Computed values

| Compound | Symmetry | Case | Functional | Remark | Result |
|---|---|---|---|---|---|
| Ba5V3O12F | P63/m | (0001) surface, ending in half a plane of Ba over 3 O, from the bulk band edges | r2SCAN | - | electron affinity 1.25 eV |
| tetragonal pentavanadium trisilicide | - | dilute solid solution of tellurium | r2SCAN | it replaces Si | heat of solution at saturation 1.49 eV; change of volume 8.2 Å³ per solute atom |
| Sn$_{7}$Co$_{5}$(1 0 0) surface | I4mm, tetragonal | terminated by 2 Sn over Co and, on the other side, terminated by Co$_{3}$Sn$_{3}$ over 2 Sn | r2SCAN | - | mean surface energy 0.98 J/m²; mean tensile surface stress averaged over directions 1.3 N/m |
| zinc-blende GaP | F-43m | S on P's site next to Te on P's site | r2SCAN | - | lowest energy found relative to the nearest pair (charge +2, 5.45 Å apart) -0.08 eV |
| TiZr$_{3}$N$_{4}$ | R$\bar{3}$m, rhombohedral | - | r2SCAN | - | volume 11.4 Å³/atom |
| BiInO$_{3}$ (bismuth indate) | Pna2$_{1}$, orthorhombic | (1 0 0) facet, terminated by O over O and Bi | r2SCAN | - | surface energy 0.93 J/m2 |
| bixbyite yttrium oxide | Ia$\bar{3}$, cubic | migration of the carbon interstitial, charge state -2 | HSE06 | - | migration barrier (along [0 1 0]) 1.78 eV |
| NiAl0.233Ga0.767 | Pm-3m | random alloy | r2SCAN | - | mean nearest neighbour distances (Ni–Al) 2.49 Å; mean nearest neighbour distances (Ni–Ga) 2.49 Å |
| YICl | C2/m | - | r2SCAN+rVV10 | - | exfoliation energy 13.5 meV/Å²; exfoliation energy 60 meV/atom; layer ionisation energy 4.27 eV |
| MoIn$_{2}$O$_{6}$(1 0 0) surface | P4$_{2}$/mnm, tetragonal | terminated by O over 2 O, from the bulk band edges | HSE06 | - | electron affinity 6.31 eV |
| cubic indium oxide | - | C$_{O}$-C$_{O}$ | r2SCAN | C_O–C_O(+6) may not be converged; a level of C_O–C_O may be missing | transition level above valence band (+6/+4) -0.41 eV |
| La$_{5}$Li$_{5}$Si$_{4}$N$_{12}$(1 1 0) surface | P$\bar{4}$b2, tetragonal | terminated by half a layer of La$_{4}$N$_{4}$ over N, from the bulk band edges | r2SCAN | - | electron affinity 0.59 eV |